Computed values

a-SiO$_{2}$ (4.1 F/nm²), surface Si atom (bonded to F and 3 O, and to N of the adsorbate; 0.9 Å below the adsorbate-free surface's top heavy atom) beside intact adsorbed NMe3, coverage = 0.69/nm2; r2SCAN+rVV10 (remark: one small patch, and a learned potential made the glass; the surface is metastable, as it has a lower form); r(Si-F): 1.60 angstrom; length of the shortest silicon–oxygen bond: 1.64 angstrom; longest Si–O bond length: 1.73 angstrom; substrate–adsorbate bond distance d(Si–N): 2.16 angstrom
Si(111) surface with each outermost Si atom capped by one F atom, surface Si atom (bonded to F and 3 Si, and to N of the adsorbate; 1.3 Å below the adsorbate-free surface's top heavy atom) beside intact adsorbed pyridine, coverage = 0.87/nm2; r2SCAN+rVV10 (remark: an idealized termination); r(Si-F): 1.69 angstrom; smallest bonded Si–Si distance: 2.37 angstrom; Si-Si bond length (max): 2.51 angstrom; substrate–adsorbate bond distance d(Si–N): 1.95 angstrom